Computed values

We ran DFT-r2SCAN on Ba2Si5N8 (Pmn21) and found that its distance to the next valence band is 0.00 eV.
When CaK2Se4Sn (I-42m, tetragonal) is calculated with r2SCAN+rVV10, the distance to the next valence band is 0.05 eV.